DFT results

- beta-Si3N4 (space group No. 176), v(Si), net magnetization 2 μB (q = 0), 1 μB (q = -1): DD-r²SCAN offset ΔQ of the potential energy curve minima for charge states 0 and -1 1.00 amu^½ Å, max. atomic displacement, 0/-1 0.10 Å
- polar orthorhombic (Pca21) ZrO2, (111) film at 0% biaxial strain: DFT-LDA (remark: not checked against measurements) ⟨ε^S⟩, static relative permittivity 24.5, ε_zz^S (static, z along the film normal) 24.6, ⟨ε_∞⟩ 5.50, low-frequency dielectric constant along [100], the long axis, at constant strain 21.3, low-frequency dielectric constant along [010], clamped cell 26.8, static dielectric constant parallel to the polarization axis c at constant strain 25.5